Task: estimate the DFT-PBEsol result for orthorhombic AuMg2Eu (Cmcm) (remark: doubtful).
Answer: density of states within about 0.2 eV of the Fermi level 1.156 states/eV per atom

Q: What does LDA (VWN) give for orthorhombic ordered Nb3Mo0.5W1.5 (Amm2)?
A: The density of states within about 0.2 eV of the Fermi level is 0.799 states/eV per atom.

Q: What does v2-sregTM give for cubic AlMoTi2 (Fm-3m)?
A: The density of states within about 0.2 eV of the Fermi level is 0.694 states/eV per atom and the mean Fermi velocity is 3.182 10⁵ m/s.

Task: estimate the DFT (r2SCAN) result for tetragonal Pb2Ba2As2O (I4/mmm).
Answer: density of states within about 0.2 eV of the Fermi level 0.098 states/eV per atom

Q: What does WC give for tetragonal Ru3Mo2 (I4/mmm) (on the lattice of V2Ru3)?
A: The density of states within about 0.2 eV of the Fermi level is 1.197 states/eV per atom.

Task: estimate the vdW-DF3-opt2 result for trigonal Ag2LaBaSb2 (P-3m1) (on the lattice of BaLaPd2Sb2).
Answer: density of states within about 0.2 eV of the Fermi level 0.558 states/eV per atom

Q: What does PBEsol+SOC give for Ta2WV (P4/mmm)?
A: The density of states within about 0.2 eV of the Fermi level is 1.258 states/eV per atom and the mean Fermi velocity is 4.512 10⁵ m/s.

Q: What does hybrid DFT (HSE06) give for SrAu2 (Fd-3m)?
A: The density of states within about 0.2 eV of the Fermi level is 0.540 states/eV per atom.

Q: What does DFT (r2SCAN) give for monoclinic NbP4 (C2/c)?
A: The density of states within about 0.2 eV of the Fermi level is 0.404 states/eV per atom.

Task: estimate the rSCAN result for L12 CdPt3 (on the lattice of Pt3In) (remark: doubtful).
Answer: density of states within about 0.2 eV of the Fermi level 0.928 states/eV per atom and mean Fermi velocity 4.198 10⁵ m/s

Q: What does hybrid DFT (HSE06) give for cubic GaCo2Fe (Fm-3m) (+2.4% biaxial strain in the (001) plane)?
A: The density of states within about 0.2 eV of the Fermi level is 0.596 states/eV per atom, the spin polarisation near the Fermi level is -59.82 %, the largest spin moment on one atom is 3.271 μB, the energy relative to the unstrained cell is 8.800 meV/atom and the mean in-plane stress, positive in tension is 5.342 GPa.

Task: estimate the WC result for hexagonal PdBaP (P63/mmc).
Answer: density of states within about 0.2 eV of the Fermi level 0.658 states/eV per atom, shear modulus (Hill average) 31.33 GPa, Young's modulus (Hill average) 82.96 GPa, elastic constant C11 135.8 GPa, elastic constant C12 82.87 GPa and elastic constant C13 43.21 GPa

Task: estimate the r2SCAN+rVV10 result for cubic Co7Ti (Fm-3m) (remark: doubtful).
Answer: density of states within about 0.2 eV of the Fermi level 0.522 states/eV per atom, spin polarisation near the Fermi level -69.05 % and largest spin moment on one atom 2.025 μB

Q: What does mBEEF give for cubic InPd3 (Pm-3m)?
A: The density of states within about 0.2 eV of the Fermi level is 0.782 states/eV per atom and the mean Fermi velocity is 3.693 10⁵ m/s.

Task: estimate the r2SCAN-L result for gamma-CuTi (P4/nmm).
Answer: density of states within about 0.2 eV of the Fermi level 0.618 states/eV per atom and mean Fermi velocity 3.742 10⁵ m/s

Q: What does rVV10 give for monoclinic MoSnS4 (Cm) (+3% biaxial strain in the (100) plane)?
A: The density of states within about 0.2 eV of the Fermi level is 0.362 states/eV per atom, the energy relative to the unstrained cell is 12.28 meV/atom and the mean in-plane stress, positive in tension is 2.893 GPa.

Task: estimate the DFT (r2SCAN) result for L12 Ir3Ta (Pm-3m).
Answer: density of states within about 0.2 eV of the Fermi level 0.309 states/eV per atom and mean Fermi velocity 6.701 10⁵ m/s

Task: estimate the AM05 result for monoclinic ZnCuPd2 (C2/m).
Answer: density of states within about 0.2 eV of the Fermi level 0.433 states/eV per atom and mean Fermi velocity 6.740 10⁵ m/s

Q: What does hybrid DFT (HSE06) give for tetragonal ZrScTe (P4/nmm)?
A: The density of states within about 0.2 eV of the Fermi level is 0.522 states/eV per atom.

Q: What does r2SCAN+D3(BJ) give for hexagonal SnSTe (P63mc)?
A: The density of states within about 0.2 eV of the Fermi level is 0.191 states/eV per atom.

Q: What does PBEsol+SOC give for hexagonal PbCdBa (P63/mmc)?
A: The density of states within about 0.2 eV of the Fermi level is 0.201 states/eV per atom.

Q: What does DFT-PBEsol give for orthorhombic WGeSi (F222)?
A: The density of states within about 0.2 eV of the Fermi level is 0.408 states/eV per atom, the shear modulus (Hill average) is 102.3 GPa, the Young's modulus (Hill average) is 263.8 GPa, the Drude plasma energy (mean over directions) is 3.470 eV, the resistivity times mean free path, ρλ (mean over directions) is 18.33 10⁻¹⁶ Ω m² and the Poisson's ratio (Hill average) is 0.290.

Task: estimate the DFT (LDA) result for hexagonal Al3Pt2La (P6/mmm).
Answer: density of states within about 0.2 eV of the Fermi level 0.551 states/eV per atom

Q: What does WC give for PtCuAgZn (P4mm)?
A: The density of states within about 0.2 eV of the Fermi level is 0.276 states/eV per atom and the mean Fermi velocity is 9.120 10⁵ m/s.